compound & space group & system & theory & remark & electron effective mass [m₀] \\
\hline
Cs$_{2}$CuAlCl$_{6}$ & Fm-3m & - & PBE & - & 0.30 \\
Sc2SeTe2 & - & sheet, +2.4% uniaxial strain in its plane, at right angles to a shortest lattice vector & PBEsol & doubtful & 0.50 \\
cubic Rb2SiF6 & Fm-3m & +0.5% uniaxial strain along [001] & PBE & - & 0.55 \\
monoclinic strontium dicarbide & - & uniaxial [001] strain of -3%, laterally clamped & LDA & - & 0.47 \\